Calculated properties

amorphous InGaZnO4, O atom (bonded to 1 In, 1 Ga and 1 Zn; 3.11 Å from the defect) at interstitial H (charge -1; as H on metal; nearest metals In at 1.8 Å, In at 1.9 Å, Ga at 3.1 Å, Ga at 3.2 Å and Zn at 3.4 Å) by HSE06 on r2SCAN geometries (remark: such values missed their lab check; a learned potential made the glass; usually not the lowest form at this charge; includes a lasting rearrangement of the glass) -> quadrupole coupling C_Q of ¹⁷O 5.23 MHz
amorphous gallium zinc oxide with an atomic Ga:Zn ratio of 1:1, O atom (bonded to 2 Ga and 2 Zn at 1.83 to 2.38 Å), defect-free, melt-quenched sample 2 by r2SCAN (remark: such values missed their lab check; a learned potential made the glass) -> quadrupole coupling C_Q of ¹⁷O 3.62 MHz, field-gradient asymmetry η 0.60
β-Si₃N₄(0001) (6.0 NH₂/nm², 6.0 NH/nm²) after Br substitution of 0.7 NH₂/nm², surface area of 1.50 nm² per cell by r2SCAN+rVV10 (remark: from a provisional projection) -> mean Br-Si ICOHP (added Br bonded to 1 Si) -5.87 eV, mean Br-Si bond order ICOBI (added Br bonded to 1 Si) 0.77
gas-phase ion-pair formation e⁻ + BMe2(NMe3) → BMe2⁻ + NMe3⁺ + e⁻ by PBE0-D3(BJ)//ωB97X-D3(BJ) (remark: not checked against measurements) -> thermochemical threshold energy at 0 K 8.72 eV
oxidative addition reaction Ni(CO)₃ + NH₃ → NiH(NH₂)(CO)₃ in the gas phase by ωB97X-D3(BJ) (remark: a species has a lower, rearranged form) -> N-H distance (broken bond, in the product) 3.41 Å, N-H Mayer bond order (broken bond, in the product) 0.09, Ni-N distance (new bond in the product) 1.94 Å, Ni-N Mayer bond order (new bond in the product) 0.84, Ni-H distance (new bond in the product) 1.47 Å, Ni-H Mayer bond order (new bond in the product) 0.73
Al2La (Fd-3m), interstitial Al by RPBE (remark: not checked against measurements) -> effective formation energy (stoichiometric crystal at 300 °C) 2.84 eV
clean (010) face of orthorhombic NiSi (Pnma, shortest axis b), surface Ni atom (bonded to 4 Si, and to Cl of the adsorbate; 0.2 Å above the adsorbate-free surface's top heavy atom) beside reacted TaCl5 (split into Cl3Ta (on Ni and Si) and 2 × Cl (on Si)), at a coverage of 0.89/nm² by PBEsol ΔSCF on r2SCAN+rVV10 geometries (remark: its lab check passed, but had no case like this; the thin slab distorts; the surface is metastable, as it has a lower form; other products may be lower) -> core-level Ni 2p3/2 binding-energy shift (relative to the substrate's own line) -0.81 eV
Pca2₁ Hf₀.₂₅Zr₀.₇₅O₂ with an uncompensated oxygen-vacancy concentration of 1.56% of the O sublattice, cell and ions relaxed to zero stress, single Zr₂₄Hf₈O₆₃ SQS cell, single-domain state, 1 along the long axis, 3 along P measured from the fluorite phase by r2SCAN (remark: not checked against measurements) -> elastic constant C11 363 GPa, elastic constant C22 387 GPa, elastic constant C33 371 GPa, elastic constant C23 124 GPa, elastic constant C13 105 GPa, elastic constant C12 141 GPa
C54 TiGe2 (Fddd), with a the shortest axis and c the longest by r2SCAN (remark: not checked against measurements) -> squared Drude plasma energy (along a) 26.6 eV², squared Drude plasma energy (along b) 25.1 eV², squared Drude plasma energy (along c) 24.2 eV²
Al2Me6 adsorbed on bare Cu(111), coverage 1.14 per nm², intact by r2SCAN+rVV10 (remark: this method missed its lab check) -> adsorption energy (negative if bound) -0.75 eV
clean Ru(0001), surface Ru atom (bonded to 9 Ru, and to C of the adsorbate; level with the adsorbate-free surface's top heavy atom; one of 3 alike) beside reacted AlMe2(OiPr) (split into C4H10AlO (on Ru) and CH3 (on Ru)), at a coverage of 0.99/nm² by PBEsol ΔSCF on r2SCAN+rVV10 geometries (remark: its lab check passed, but had no case like this; other products may be lower) -> core-level Ru 3d5/2 binding energy (from the Fermi level, calibrated to one measured line) 279.81 eV, core-level Ru 3d5/2 binding-energy shift (relative to the substrate's own line) -0.18 eV
GaAs (F-43m), relaxed [100] tensile loading at a fixed hydrostatic pressure of 8 GPa, with the pressurized crystal as the stress and strain reference by RPBE (remark: not checked against measurements; in r2SCAN an instability sets in before the peak) -> ideal tensile strength (first peak of the true stress) 20.3 GPa, engineering tensile strain at the peak stress 27.5 %